DFT results

| compound | symmetry | system | method | calculated bandgap energy [eV] | observed |
|---|---|---|---|---|---|
| wurtzite AlN | P63mc | -1% biaxial strain in the (10-10) plane | B3LYP | 6.10 | unstrained AlN (wurtzite, P63mc): band gap 6.2 eV (300 K, direct) |
| cubic Sn2PbZrO6 | Fm-3m, #225 | - | HSE06@PBE | 2.86 | - |